DFT results

The (001) surface of TaNi (P4/nmm) (17.3 Å film) was studied in r2SCAN+rVV10, where its specific surface energy equals 3.81 J/m2.
The (001) surface of MnNiGe (Pnma) (14.0 Å film) was studied in PBEsol, where its specific surface energy equals 2.08 J/m2.
IrNi3CuAl5(110) surface (P4mm) (8.2 Å film) was studied in HISS (remark: doubtful: it includes the strain energy of another functional's geometry), where its specific surface energy equals 1.83 J/m2.
The (100) surface of LaInO (P4/nmm) (10.1 Å film) was studied in r2SCAN+D4, where its specific surface energy equals 0.71 J/m2.
SrCaNi3(11-20) surface (P3m1) (8.0 Å film) was studied in LDA (remark: doubtful: it includes the strain energy of another functional's geometry), where its specific surface energy equals 1.14 J/m2.
YIrBi(10-10) surface (P-62m) (13.1 Å film) was studied in PBEsol, where its specific surface energy equals 1.12 J/m2.
Sc3Rh(010) surface (Pnma) (4.2 Å film) was studied in PET-OMAD-S (machine-learned potential), where its specific surface energy equals 1.30 J/m2.
Within r2SCAN, Ti3NSe(110) surface (Cmcm) (9.2 Å film) is found to have a specific surface energy of 1.67 J/m2.
Within HSE06, MnCo3Ga2(010) surface (Cmmm) (5.9 Å film) (remark: doubtful: it includes the strain energy of another functional's geometry) is found to have a specific surface energy of 1.02 J/m2.
The (101) surface of W5Ir4Ni (P4/mmm) (10.8 Å film) was studied in r2SCAN+rVV10, where its specific surface energy equals 3.83 J/m2.
Y3PTe2(10-10) surface (P-3m1) (14.3 Å film) was studied in r2SCAN, where its specific surface energy equals 1.08 J/m2.
UHg2(11-20) surface (P6/mmm) (7.6 Å film) was studied in LDA (remark: doubtful: it includes the strain energy of another functional's geometry), where its specific surface energy equals 1.24 J/m2.